DFT results

Crystal & Space group & System & Theory & Remark & Result \\
\hline
tetragonal Ni$_8$Al & I4/mmm, No. 139 & (001)-oriented surface, 3.5 Å film & HISS & doubtful: the cells may be in different spin or electronic states, so their differences needn't come from the stated change & WF 4.3 eV \\
tetragonal YRuZn$_2$ & I4/mmm, No. 139 & Ga$_{\mathrm{Zn}}$, 1 in 16 & rev-vdW-DF2 & - & D(E) averaged from about 0.4 eV below to about 0.4 eV above E$_F$ 0.393 states/eV per atom \\
cubic Zr$_3$TiO$_8$ & P$\bar{4}$3m, No. 215 & N$_{\mathrm{O}}$ (4-fold site), 6.25% N & r²SCAN & - & length of lattice vector a 5.090 angstrom; average distance from the dopant atom to the nearest neighboring atom 1.880 angstrom; per-atom volume change ΔV/V$_0$ 0.707 % \\
tetragonal Ru$_5$Pt$_4$ & I4/mmm, No. 139 & - & PET-OMAD-S (machine-learned potential) & - & C$_{44}$ 178.9 GPa; Hill-averaged Poisson ratio 0.268; longitudinal acoustic velocity (polycrystalline average) 5.498 km/s; speed of sound (shear waves, polycrystal) 3.095 km/s; θ$_D$^el 424.9 K \\
tetragonal Mg$_4$La$_5$Al & P4/mmm, No. 123 & (110)-oriented surface, 5.5 Å film & GGA-PBEsol & - & calculated band gap 0.0 eV \\
monoclinic La$_2$Rh$_2$Zn & C2/c, No. 15 & (001)-oriented surface, 11.5 Å film & r²SCAN & - & D(E) averaged from about 0.2 eV below to about 0.2 eV above E$_F$ 0.596 states/eV per atom \\
rhombohedral MgYSc$_2$Zn$_4$ & R$\bar{3}$m, No. 166 & (10$\bar{1}$0)-oriented surface, 4.1 Å film & PET-MAD-S 1.6 (machine-learned potential) & - & E$_{surf}$ 1.3 J/m^2 \\
La4BiAsSe2 & P2/m & neutral As interstitial, 32-atom cell & r²SCAN & - & largest displacement magnitude among host-lattice atoms 0.352 angstrom \\
cubic Ba$_2$LaFeO$_6$ & Fm$\bar{3}$m, No. 225 & Sc$_{\mathrm{La}}$, 1 in 4 & GW (G₀W₀@r²SCAN) & - & calculated maximum bandgap in the neighbourhood of the Fermi energy 1.371 eV; calculated electronic gap between occupied and empty levels 1.371 eV \\
LaRuSn & C2/m & neutral Ru interstitial, 36-atom cell, from the pure elements & r²SCAN+SOC & doubtful: it includes the strain energy of another functional's geometry & formation energy 2.0 eV \\
monoclinic AsSeCl & P2$_1$/m, No. 11 & - & PBEsol+D3(BJ) & - & mean atomic volume 22 Å³ per atom \\
Y3Si4 & Cmcm & neutral Ne interstitial, 28-atom cell & MS1 & - & D(E) averaged from about 0.4 eV below to about 0.4 eV above E$_F$ 0.347 states/eV per atom \\
tetragonal Co$_4$PtNi$_{15}$ & P4/mmm, No. 123 & Pd$_{\mathrm{Co}}$ (site 2 of 2), 25% Pd & r²SCAN & - & length of lattice vector a 3.574 angstrom; c-axis lattice parameter 17.38 angstrom; average of the 12 shortest interatomic distances from the doping site 2.553 angstrom; per-atom volume change ΔV/V$_0$ 1.991 % \\
trigonal Fe$_7$Ni$_2$ & P$\bar{3}$m1, No. 164 & (0001)-oriented surface, 14.6 Å film & PET-OMat-S (machine-learned potential) & - & E$_{surf}$ 2.6 J/m^2 \\
W11Mo5 & Pm & neutral Mo vacancy (site 3 of 4), 32-atom cell, W-rich & PET-OMat-S (machine-learned potential) & - & formation energy 3.2 eV \\
monoclinic AsNO & Cc, No. 9 & - & LDA & - & m$_e$* 0.56 m_e \\